First-principles data

[DFT-PBE] ordered Zr0.25Ti0.75Si (#6), neutral antisite Zr on the Ti sublattice (Zr_Ti) (site 2 of 3), 32 atoms per supercell, pure elements as reference: formation energy = -0.1 eV
[DFT-PBE] KO4I (I41/a), neutral Cu interstitial, 24-atom cell, from the pure elements (remark: doubtful): formation energy = -0.5 eV
[r2SCAN+rVV10] ZrNbCN (P4/mmm), neutral N-on-C antisite, 32-atom cell, from the pure elements (remark: doubtful: it includes the strain energy of another functional's geometry): formation energy = -1.8 eV
[DFT-r2SCAN] SnGe3Si8 (#156), neutral Ge vacancy (V_Ge) (site 3 of 3), 36 atoms per supercell, pure elements as reference (remark: doubtful: it includes the strain energy of another functional's geometry): formation energy = 3.9 eV
[DFT-PBEsol] rocksalt NaI, neutral I vacancy (V_I), 32-atom cell, Na-rich growth conditions: formation energy = 0.9 eV
[PET-OMat-S (machine-learned potential)] AlSb (P3m1), neutral H interstitial, under +0.8% of biaxial strain in the (0001) plane, 36-atom cell, Al-rich: formation energy = 1.0 eV
[SevenNet-l3i5 (machine-learned potential)] sillimanite (Al2SiO5) (Pnma), neutral O vacancy (next to 1 Al and 1 Si), 32-atom cell, from the pure elements: formation energy = 5.8 eV
[revPBE+D3(BJ)] ZnMg5O6 (#38), neutral O vacancy (V_O) (site 5 of 6), 48 atoms per supercell, pure elements as reference (remark: doubtful: it includes the strain energy of another functional's geometry): formation energy = 5.8 eV